Computed values

Calculations on orthorhombic YSc5N6 (No. 47) (-0.8% (001) biaxial strain) with r²SCAN yield an energy relative to the unstrained cell of 2.534 meV/atom and a mean in-plane stress, positive in tension of -3.894 GPa.
Calculations on monoclinic SnMgO2 (No. 11) (-0.5% (001) biaxial strain) with PET-OMAD-S (machine-learned potential) yield a volume of 15.9 Å³/atom.